DFT results

Calculations on tetrakis(dimethylamido)hafnium adsorbed on a full inhibitor layer of acetone (bound by acetone → C3H5O* + ½ H2; 4.7 per nm²), less one molecule per cell, on clean W(110) (1.48 nm² cell) with transition-state theory on r2SCAN+rVV10 (remark: not checked against measurements; with estimated vibrations) yield a Arrhenius activation energy of molecular desorption (250 °C) of 0.84 eV, a log10 of the prefactor of molecular desorption in s⁻¹ (250 °C) of 19.1, a log10 of the rate constant of molecular desorption in s⁻¹ (150 °C) of 9.1, a log10 of the rate constant of molecular desorption in s⁻¹ (250 °C) of 11.0 and a log10 of the rate constant of molecular desorption in s⁻¹ (350 °C) of 12.3. Calculations on bis(1-dimethylamino-2-propoxo)copper adsorbed on amorphous Si$_3$N$_4$ with surface densities of 4.3 NH$_2$ and 4.3 NH per nm² (2.33 nm² cell, gas at 10 Pa) with transition-state theory on optB88-vdW//r2SCAN+rVV10 (remark: not checked against measurements; one patch of a glass that a learned potential made; the slab has a lower form) yield a log10 of the equilibrium fractional coverage by the intact molecule, ignoring reactions (250 °C) of -1.2. With transition-state theory on rev-vdW-DF2//r2SCAN+rVV10, we obtain for the reaction C2H5S* → C2H5* + S* at a full inhibitor layer of diethyl disulfide (bound by Et2S2 → 2 C2H5S*; 2.8 per nm²) on pristine TiN(100) (1.78 nm² cell) (remark: r2SCAN+rVV10 missed its lab check on layers' densities and losses; a lower path may exist; with estimated vibrations) a log10 of the rate constant of the forward reaction in s⁻¹ (250 °C) of -4.7. With optB88-vdW//r2SCAN+rVV10, we obtain for the reaction O-H* + Hf(MeCp)2Me(OMe) → O-Hf(MeCp)2(OMe)* + CH4 (Hf(MeCp)2Me(OMe) = methoxo(methyl)bis(methylcyclopentadienyl)hafnium) on dried non-crystalline SiO$_2$ featuring exposed, strained Si sites and free OH groups at an areal density of 1.4 nm⁻² (1.45 nm² cell) (remark: not checked against measurements; one patch of a glass that a learned potential made; the slab has a lower form) a reaction energy (from the separated reactants to the adsorbed products) of -2.94 eV, a reaction energy (from the separated reactants to the separated products) of -2.75 eV, a reaction energy (from the separated reactants to the separated products, with the surface annealed) of -2.94 eV and a desorption energy of the gaseous product of 0.19 eV. Calculations on the reaction MoO2Cl2 → MoO2Cl* + Cl* on amorphous HfO2 with 6.7 F per nm² (1.19 nm² cell) with HSE06-D3(BJ)//r2SCAN+rVV10 (remark: r2SCAN+rVV10 missed its lab check on barriers; includes a rearrangement of the surface; one patch of a glass that a learned potential made; the slab has a lower form) yield an activation barrier (from the adsorbed state) of 1.62 eV. Calculations on the reaction O-[C3H9Si]* + Ru(EtCp)2 → O-Ru(EtCp)* + [C3H9Si]EtCp (Ru(EtCp)2 = bis(ethylcyclopentadienyl)ruthenium) at a full inhibitor layer of (dimethylamino)trimethylsilane (bound by SiMe3(NMe2) + H* → SiC3H9* + C2H7N; 3.3 per nm²) on OH/H-terminated Si$_{0.5}$Ge$_{0.5}$(100) (Si-OH and Ge-H on every dimer, alternating from side to side along the row) (1.22 nm² cell, gas at 10 Pa) with transition-state theory on r2SCAN+rVV10 (remark: not checked against measurements; from a constrained structure, not a true saddle; one random arrangement of the alloy; with estimated vibrations) yield a log10 of the prefactor of the reaction from the adsorbed state in s⁻¹ (250 °C) of 13.5 and a log10 of the rate constant of the reaction from the adsorbed state in s⁻¹ (250 °C) of -51.5. With transition-state theory on r2SCAN+rVV10, we obtain for the reaction [C6H6N]* + MoCl5 → Cl* + [C6H6N]MoCl4* at a full inhibitor layer of aniline (bound by aniline → C6H6N* + ½ H2; 3.7 per nm²) on clean Cu(110) (1.08 nm² cell, gas at 10 Pa) (remark: not checked against measurements; a lower path may exist; an unconfirmed saddle; each molecule is taken to wait as the bound ion; the adsorbed precursor is ionized, so this holds only at about one per cell; the product can fall back, so it assumes a further step that takes 1 s; with estimated vibrations) a log10 of the net rate per site in s⁻¹, ignoring competing reactions (250 °C) of -0.5, a log10 of the net rate per site in s⁻¹, ignoring competing reactions (400 °C) of -2.8 and a log10 of the net rate per site in s⁻¹, ignoring competing reactions (550 °C) of -4.9. Calculations on the reaction O-H* + CoCp2 → O-Co(C5H5)* + CpH (CoCp2 = bis(cyclopentadienyl)cobalt) on disordered RuO2 layer on Ru(0001), with 3.8 OH per nm² (a model of ruthenium's native oxide) (1.57 nm² cell) with r2SCAN+rVV10 (remark: one patch of a glass that a learned potential made) yield a length of the new Co-O bond in the product of 1.83 Å. Calculations on H2O adsorbed on a full inhibitor layer of pivalic acid (bound by tBuCOOH → C5H9O2* + ½ H2; 3.8 per nm²) on clean Ru(0001) (1.57 nm² cell) with transition-state theory on rev-vdW-DF2//r2SCAN+rVV10 (remark: r2SCAN+rVV10 missed its lab check on layers' densities and losses) yield a Arrhenius activation energy of molecular desorption (250 °C) of 0.80 eV, a log10 of the rate constant of molecular desorption in s⁻¹ (150 °C) of 7.2, a log10 of the rate constant of molecular desorption in s⁻¹ (250 °C) of 9.1, a log10 of the rate constant of molecular desorption in s⁻¹ (350 °C) of 10.3 and a log10 of the rate constant of molecular desorption in s⁻¹ (450 °C) of 11.1. With rev-vdW-DF2//r2SCAN+rVV10, we obtain for the reaction MoO2Cl2 → MoO2Cl* + Cl* at a full inhibitor layer of pyridine (bound by pyridine → C5H4N* + ½ H2; 4.6 per nm²) on clean Mo(110) (1.54 nm² cell) (remark: not checked against measurements) a transition-state energy (relative to the separated reactants) of -0.11 eV and a reaction energy (from the separated reactants to the adsorbed products) of -0.69 eV. Calculations on tetrakis(tert-butoxo)hafnium adsorbed on amorphous InGaZnO$_4$ film surface with an areal OH density of 6.9/nm² (2.33 nm² cell, gas at 10 Pa) with transition-state theory on optB88-vdW//r2SCAN+rVV10 (remark: not checked against measurements; includes a rearrangement of the surface; one patch of a glass that a learned potential made; the adsorbed molecule has a nearly broken bond; the slab has a lower form) yield a log10 of the equilibrium fractional coverage by the intact molecule, ignoring reactions (250 °C) of 0.0. Calculations on the reaction O-[C6H11]* + Hf(NMe2)4 → O-Hf(NMe2)3* + [C6H11]NMe2 (Hf(NMe2)4 = tetrakis(dimethylamido)hafnium) at a full inhibitor layer of 3-hexyne (bound by hexyne + H* → C6H11*; 2.7 per nm²) on amorphous MoO3 with 4.1 OH per nm² (a model of molybdenum's native oxide) (1.46 nm² cell, gas at 10 Pa) with transition-state theory on optB88-vdW//r2SCAN+rVV10 (remark: not checked against measurements; a higher saddle may lie on the way; a structure isn't fully relaxed; from a constrained structure, not a true saddle; its electronic state is in doubt; one patch of a glass that a learned potential made; other bonds change too; the true top may be higher; with estimated vibrations) yield a log10 of the net rate per site in s⁻¹, ignoring competing reactions (150 °C) of 4.1, a log10 of the net rate per site in s⁻¹, ignoring competing reactions (250 °C) of 4.1 and a log10 of the net rate per site in s⁻¹, ignoring competing reactions (350 °C) of 4.0. With rev-vdW-DF2//r2SCAN+rVV10, we obtain for bis(ethylcyclopentadienyl)ruthenium adsorbed on a full inhibitor layer of aniline (bound by aniline → C6H6N* + ½ H2; 2.4 per nm²), less one molecule per cell, on clean Ta(110) (1.23 nm² cell) (remark: not checked against measurements) a molecular adsorption energy (negative if bound) of -2.04 eV.